formula & symmetry & case & functional & remark & result \\
\hline
gaseous SnCl2Br2 & - & name: dibromodichlorotin & binary-encounter-Bethe (BEB) theory on Hartree-Fock orbitals with an ωB97M-V threshold & not checked against measurements & peak total electron-impact ionisation cross-section 16.3 Å²; incident electron energy at maximum ionization cross section 66 eV \\
reaction TiBr4* + SiH3* → TiBr3* + SiH3Br* on Si-terminated C49-TiSi2(021) (axes a < c < b) & - & - & r²SCAN+rVV10//rev-vdW-DF2 & this method puts whole depositions too far uphill; the surface itself rearranges & reaction energy with each species adsorbed separately -0.09 eV \\
Si(111), with one H on each top Si atom & - & etch step (*Si)SiCl3 + HCl(g) → *SiH + SiCl4(g) (HCl breaking the last Si-Si back bond), 1.15 nm² cell & RPBE//r²SCAN+rVV10 & not checked against measurements & reactant adsorption energy before reaction (negative means binding) 0.06 eV; reaction energy at infinite separation of both reactants and products -0.96 eV; reaction energy before product desorption, relative to the separated reactants -0.88 eV; product desorption energy -0.08 eV \\
bixbyite diindium trioxide & Ia3̄, no. 206 & native O interstitial next to a native O interstitial, charge +1, spin 1/2, about C1 symmetry, nucleus: O with 1 O at 1.46 Å and 2 In at 2.08 to 2.24 Å, part of the defect, 2.64 Å from the atom with the most spin & r²SCAN on HSE06 geometries & - & e²qQ/h for ¹⁷O -19.5 MHz; net unpaired spin inside the atomic Voronoi polyhedron 0.056 electrons \\